Simulation summary

r2SCAN meta-GGA run on KNa₂P in Fm3̄m finished: theoretical density = 2.09 g cm⁻³, formation energy ΔEcp relative to the most competing phases = 26 meV per atom, atomisation energy per atom = 2.01 eV per atom
r2SCAN meta-GGA run on Ta₄CN₃ in R3m finished: theoretical density = 14.89 g cm⁻³, formation energy ΔEcp relative to the most competing phases = 48 meV per atom, atomisation energy per atom = 7.87 eV per atom, electronic DOS g(EF) = 0.09 per eV per atom
r²SCAN+U run on VReF₆ in R3̄ finished: theoretical density = 5.33 g cm⁻³
r2SCAN meta-GGA run on Co₃PdH in Pm3̄m finished: theoretical density = 9.56 g cm⁻³, formation energy ΔEcp relative to the most competing phases = 145 meV per atom, atomisation energy per atom = 4.02 eV per atom, electronic DOS g(EF) = 0.58 per eV per atom
r2SCAN meta-GGA run on LiAgFe₂Te₄ in Pm finished: theoretical density = 5.20 g cm⁻³, formation energy ΔEcp relative to the most competing phases = 48 meV per atom, atomisation energy per atom = 3.12 eV per atom
r2SCAN meta-GGA run on TiCo₂Pd in P4/mmm finished: theoretical density = 8.79 g cm⁻³, formation energy ΔEcp relative to the most competing phases = 61 meV per atom, atomisation energy per atom = 4.85 eV per atom, electronic DOS g(EF) = 0.48 per eV per atom
r²SCAN+rVV10 run on LiBr3 in C2/m finished: theoretical density = 3.85 g cm⁻³, atomisation energy per atom = 2.35 eV per atom
r²SCAN+U run on MgCoF₆ in P2₁/c finished: theoretical density = 3.56 g cm⁻³, formation energy ΔEcp relative to the most competing phases = -17 meV per atom
r2SCAN meta-GGA run on NaGeReO₆ in P312 finished: theoretical density = 5.62 g cm⁻³, formation energy ΔEcp relative to the most competing phases = 194 meV per atom, atomisation energy per atom = 5.02 eV per atom
DFT (PBEsol) run on Ti₃AuN in Pm3̄m finished: theoretical density = 8.62 g cm⁻³, electronic DOS g(EF) = 1.16 per eV per atom
r²SCAN+U run on MnF₂ (manganese(II) fluoride) in P3̄m1 finished: theoretical density = 3.76 g cm⁻³, formation energy ΔEcp relative to the most competing phases = 105 meV per atom; vs expt.: MnF2 (P42/mnm): density 3.891 g/cm³ (298 K)
DFT (PBE) run on KCuTiS3 in Cmcm finished: theoretical density = 3.32 g cm⁻³, formation energy ΔEcp relative to the most competing phases = 21 meV per atom, atomisation energy per atom = 4.25 eV per atom, electronic DOS g(EF) = 0.10 per eV per atom